[r2SCAN+rVV10] C22H28Br2N4O2PtS2 in P-1, #2: nearest-neighbour N–H distance = 1.02 angstrom, nearest-neighbour H–C distance = 1.08 angstrom, nearest-neighbour C–O distance = 1.23 angstrom, nearest-neighbour N–C distance = 1.32 angstrom, closest C–C contact distance = 1.39 angstrom, nearest-neighbour C–S distance = 1.70 angstrom
[r2SCAN] LiNpMo2O8 in C2: heat of formation = -2.5 eV/atom
[r2SCAN shifted to the HSE06 gap] Ba2SrGa2O6 in I4/mmm, #139: static refractive index n(0) = 1.96, high-frequency relative permittivity = 3.84, index of refraction at 589 nm = 2.01, optical anisotropy Δn in the long-wavelength limit = 0.061, Δn(589 nm) = 0.079, Abbe number (νd) = 22
[r2SCAN] HfAuZn in P63/mmc, #194: unscreened free-electron (Drude) plasma energy = 4.93 eV, unscreened plasma energy (minimum over polarisation directions) = 4.15 eV, lowest plasmon energy = 13.19 eV, solar-weighted absorptance of an optically thick sample = 43 %, daylight transmittance of a 10 nm film = 26 %, width of the photon-energy range with hyperbolic dispersion = 0.00 eV
[r2SCAN+SOC] CsLi2AcSb2 in P-3m1, #164: spin-orbit split-off energy = 0.62 eV, spin-splitting energy ΔE (VB) = 0.00 meV, spin-splitting parameter α of the valence band = 0.00 eV Å, SOC-induced conduction-band spin splitting = 0.00 meV, conduction-band spin-splitting constant α = 0.00 eV Å
[r2SCAN] CuMgP4O12 in C2/c: magnetization M = 0.1 μ_B/atom
[r2SCAN] TaSbO5 in P21/m, #11: calculated band gap Eg = 3.3 eV
[r2SCAN+rVV10] C10H11BrClNO3 in P21, #4: C 2p orbital occupancy per atom = 2.7, mean energy of the filled carbon 2p states measured from the valence band edge = -4.98 eV, H 1s orbital occupancy per atom = 0.7, mean energy of the filled hydrogen 1s states measured from the valence band edge = -5.39 eV, O 2p orbital occupancy per atom = 4.7, mean energy of the filled oxygen 2p states measured from the valence band edge = -3.54 eV
[r2SCAN] MgRu5Si4 in P4/mmm, #123: EFG Vzz (Mg) = 0.70 ×10²¹ V/m², EFG asymmetry parameter η at the Mg site = 0.00, absolute value of eQV_zz/h at the magnesium nucleus = 3.38 MHz, highest NQR transition frequency for Mg = 1.01 MHz
[r2SCAN+U] angelellite (Fe4O3(AsO4)2) in P-1, #2: electron effective mass m* = 13.00 m0
[r2SCAN+rVV10] KRuCl6 in R-3: calculated band gap Eg = 1.0 eV
[r2SCAN+rVV10] HgPaSnI6 in P-31c: Hg 5d orbital occupancy per atom = 10, mean energy of the filled mercury 5d states measured from the valence band edge = -5.04 eV, Pa 6d orbital occupancy per atom = 2.4, Pa 5f orbital occupancy per atom = 1.8, mean energy of the filled protactinium 5f states measured from the valence band edge = -0.85 eV, Sn 5s orbital occupancy per atom = 2.0
[r2SCAN+rVV10] AgPF6 in R-3m, #166: DOS effective mass md* of the conduction band = 0.58 m0, effective density of states in the conduction band at 300 K = 1.1e+19 cm^-3, mh* = 16 m0, density of states effective mass of holes = 34 m0, effective density of states in the valence band at 300 K = 5e+21 cm^-3, splitting of the top two valence bands = 0.00 eV
[r2SCAN] Ba3CaPt2O9 in P-3m1, #164: absolute local spin moment on Pt including SOC = 0.00 Bohr magnetons, absolute local spin moment on O including SOC = 0.00 Bohr magnetons, net μ_spin (SOC) = 0.00 μB per formula unit
[r2SCAN] Rb2KCmF6 in P21/c, #14: heat of formation = -3.4 eV/atom
[r2SCAN] NbSnSb in Fddd, #70: Sb 5s orbital occupancy per atom = 1.6, normalized first moment of the occupied Sb 5s projected density of states about EF = -9.88 eV, Sb 5p orbital occupancy per atom = 3.2, normalized first moment of the occupied Sb 5p projected density of states about EF = -3.58 eV
[r2SCAN] Ti2Co2Sn in R-3m: density of electronic states at εF = 0.61 per eV per atom
[r2SCAN] NiMn2Te4 in C2/m: magnetization M = 0.9 μ_B/atom
[r2SCAN] LiBiP2O7 in P21, #4: hole eff. mass (4° from a) = 3.9 m0, mh* along b = 4.1 m0, m* of holes at 4° from the normal to (001) = 40 m0
[r2SCAN] NaCu2AsSe4 in I-42m, #121: average partial charge on sodium by Bader partitioning = 0.85 e, average partial charge on copper by Bader partitioning = 0.44 e, average partial charge on arsenic by Bader partitioning = 0.61 e, average partial charge on selenium by Bader partitioning = -0.58 e
[r2SCAN] Sc6GaSn2 in P-62m, #189: atomic volume = 23 Å3/atom
[r2SCAN+rVV10] LaPTe in Pnma, #62: mh* along b = 0.96 m0, mh* along c = 2.4 m0, hole mass along the a-axis = 2.7 m0
[r2SCAN] vesignieite (BaCu3V2O8(OH)2) in C2/m, #12: bandgap pressure coefficient αP = -10.4 meV/GPa, calculated change in band gap per unit volumetric strain = 0.95 eV, calculated change in the smallest direct energy gap per unit volumetric strain = 0.63 eV, fractional change in magnetic moment per fractional change in volume = 0.16, modulus of hydrostatic compression = 90.6 GPa
[r2SCAN] TiNiSi-type YbPdSn, 119Sn Mössbauer spectrum: Sn isomer shift δ (vs. CaSnO3 or SnO2) = 1.77 mm/s, Mössbauer quadrupole splitting of tin = -1.12 mm/s, EFG Vzz (Sn) = 13.5 ×10²¹ V/m², EFG asymmetry parameter η at the Sn site = 0.20
[r2SCAN] Ba6IrAg2 in P21/c: elastic constant C46 = -0.2 GPa
[r2SCAN+rVV10] YSe2 in Immm, #71: heat of formation = -1.8 eV/atom
[r2SCAN] LaMg3Ni2 in C2/m, #12: La 5d orbital occupancy per atom = 2.6, normalized first moment of the occupied La 5d projected density of states about EF = -1.99 eV, La 4f orbital occupancy per atom = 0.2, normalized first moment of the occupied La 4f projected density of states about EF = -1.41 eV, Ni 3d orbital occupancy per atom = 9.0, normalized first moment of the occupied Ni 3d projected density of states about EF = -1.70 eV
[r2SCAN] KBe2PH2 in Cmcm: calculated band gap Eg = 2.9 eV
[r2SCAN] AuZn7 in Fm-3m: absorption cross section per unit volume of a small sphere in water from 400 to 700 nm = 8.7 μm²/μm³, absorption cross section per unit volume of a small sphere in water from 700 to 1350 nm = 0.77 μm²/μm³
[r2SCAN+U] Fe2P2O7 in P-1, #2: elastic constant C45 = -9.3 GPa, elastic constant C46 = -6.3 GPa, elastic constant C56 = -8.4 GPa
[r2SCAN shifted to the HSE06 gap] K2BrClF8 in Immm: static refractive index n(0) = 1.65, high-frequency relative permittivity = 2.74, index of refraction at 589 nm = 1.68, optical anisotropy Δn in the long-wavelength limit = 0.405, Δn(589 nm) = 0.438, Abbe number (νd) = 33
[r2SCAN+U] La5MnOs3O16 in P-1, #2: average partial charge on lanthanum by Bader partitioning = 2.20 e, average partial charge on manganese by Bader partitioning = 1.57 e, average partial charge on osmium by Bader partitioning = 2.21 e, average partial charge on oxygen by Bader partitioning = -1.20 e